{"compound": "Ti-Mo-Bi compound Ti2MoBi", "space_group": "P4/mmm", "system": "neutral V_{Bi} defect, 32-atom cell, chemical potentials of the pure elements", "method": "DFT (LDA)", "remark": "doubtful: it includes the strain energy of another functional's geometry", "defect formation energy [eV]": 1.69}
{"compound": "ordered GeS0.375Se0.625", "space_group": "P1", "system": "neutral V_{S} defect (site 1 of 2), 32-atom cell, chemical potentials of the pure elements", "method": "optB86b-vdW", "remark": "doubtful: it includes the strain energy of another functional's geometry", "defect formation energy [eV]": 2.41}
{"compound": "manganese palladium oxide (MnPd2O6)", "space_group": "P-31m", "system": "neutral V_{Pd} defect, 27-atom cell, chemical potentials of the pure elements", "method": "r2SCAN+rVV10", "defect formation energy [eV]": 5.16}
{"compound": "CdHg3Zn2Te6", "space_group": "Pm", "system": "neutral Hg interstitial, 24-atom cell, from the pure elements", "method": "vdW-DF-cx", "remark": "doubtful: it includes the strain energy of another functional's geometry", "defect formation energy [eV]": 1.66}